- cubic ordered Zr₀.₅Ti₀.₅Cl₃ (space group Fm3̄m, #225): r2SCAN (remark: not the ground state) net magnetic moment μ 0.25 Bohr magnetons per atom
- tetragonal BSi₂As (space group I4̄2d, #122): PBEsol GH 84.24 GPa, isotropic Young's modulus in the Voigt–Reuss–Hill (VRH) scheme 201.9 GPa, elastic tensor component C11 198.1 GPa, elastic tensor component C12 68.07 GPa, elastic tensor component C13 69.58 GPa, elastic tensor component C33 192.6 GPa
- tetragonal SrTiO3 (space group I4/mcm), +1% uniaxial strain along [100]: PBEsol lowest zone-center optical phonon frequency (negative if imaginary) -105.4 cm^-1, orientationally averaged electronic relative permittivity εr,∞ 6.332, directionally averaged long-wavelength refractive index 2.516; vs lab value: unstrained SrTiO3 (Pm-3m): refractive index = 2.49; unstrained SrTiO3 (perovskite, Pm-3m): electronic permittivity = 5.2
- tetragonal SrCo₂Pb₂ (space group I4/mmm, #139): HSE06 V/N 22.2 Å³ per atom
- hexagonal TiSn (space group P6/mmm, #191): WC mean density of states in a window of roughly ±0.2 eV centred on EF 1.119 states/eV per atom, spin polarization ratio near the Fermi energy -11.97 %, largest local magnetic moment (spin contribution) 0.109 μ_B
- Pt4ZnGa3Ge4 (space group P-43m): MACE-MPA-0 (machine-learned potential) enthalpy of formation -0.46 eV per atom
- Y2OH4 (space group R-3m): HSE06 elastic Debye temperature θD 568.4 K
- tetragonal PdNi₂Al (space group P4/mmm, #123): HSE06 V/N 12.7 Å³ per atom
- cubic Ca₂AgGa (space group Fm3̄m, #225): SevenNet-0 (machine-learned potential) aggregate compressional wave velocity VP 3.845 km s⁻¹, vt (polycrystal) 2.041 km s⁻¹, elastic Debye temperature θD 231.0 K
- orthorhombic Nb₃Ru (space group Immm, #71): r2SCAN V/N 16.8 Å³ per atom
- In3Al2P2As3 (space group R3m): PET-OMat-S+D3(BJ) (machine-learned potential) elastic tensor component C44 27.81 GPa, Poisson's ratio (Voigt–Reuss–Hill average) 0.289, empirical-model Hv 4.784 GPa, aggregate compressional wave velocity VP 4.842 km s⁻¹, vt (polycrystal) 2.636 km s⁻¹, elastic Debye temperature θD 299.6 K
- tetragonal YRh₂NiB (space group P4/mmm, #123), +2% uniaxial strain along [100], other dimensions held: HSE06 mean density of states in a window of roughly ±0.2 eV centred on EF 0.053 states/eV per atom, strain-induced change in total energy 5.641 meV atom⁻¹, σ_uniaxial (tensile > 0) 6.425 GPa
- orthorhombic K₂PtSe₂ (space group Immm, #71): rev-vdW-DF2 V/N 27.1 Å³ per atom
- SnGe3S8 (space group P1): r2SCAN V/N 25.1 Å³ per atom
- BaSrPd4Sn4 (space group P-1): BEEF-vdW mean density of states in a window of roughly ±0.4 eV centred on EF 0.497 states/eV per atom
- tetragonal Fr₂MoOI₅ (space group I4mm, #107), -4.5% uniaxial strain along [110], other dimensions held: r²SCANh (remark: not the ground state) net magnetic moment μ 0.11 Bohr magnetons per atom
- orthorhombic SrYAuSeTe₂ (space group Cmcm, #63): r²SCAN+D3(BJ)-ATM direction-averaged hole mass mh (harmonic mean) 0.290 m_e
- cubic BeZn₃S₄ (space group P4̄3m, #215): GLLB-SC conduction-band effective mass 0.25 m_e
- tetragonal Sr₄BiTeSBr (space group I4̄m2, #119): HSE06 V/N 34.8 Å³ per atom
- CaAlSi (space group P4/nmm): r2SCAN enthalpy of formation -0.35 eV per atom
- TiPdP (space group P-62m): vdW-DF2 enthalpy of formation -0.64 eV per atom
- orthorhombic Pb₄SnTe₅ (space group Immm, #71): r2SCAN (remark: doubtful) conduction-band effective mass 0.14 m_e
- monoclinic NaAuGeSe₂ (space group P2/c, #13): MACE-MPA-0 (machine-learned potential) (remark: without LO-TO splitting) highest optical phonon frequency at Γ 226 cm^-1
- Ba4AuGa (space group P4/mmm): r2SCAN basal-plane resistivity due to electron-phonon scattering at 300 K 68.26 micro-ohm cm, ρc (phonon-limited, 300 K) 108.5 micro-ohm cm, electron-phonon coupling parameter 0.586, electron mean free path at 300 K 3.231 nm